Calculated properties

| Compound | Symmetry | Case | Theory | Remark | Lowest principal value of the elastic dipole (positive if it expands the crystal) (charge -1, Fermi level at the valence band top) [eV] | Middle principal value of the elastic dipole (positive if it expands the crystal) (charge -1, Fermi level at the valence band top) [eV] | Highest principal value of the elastic dipole (positive if it expands the crystal) (charge -1, Fermi level at the valence band top) [eV] |
|---|---|---|---|---|---|---|---|
| monoclinic hafnium oxide | P2<sub>1</sub>/c, #14 | F–F complex (F<sub>O</sub>–F<sub>O</sub>), in its lowest form at each charge | HSE06 | the supercell may bias an open shell's anisotropy; not checked against measurements | -6.3 | 1.6 | 3.3 |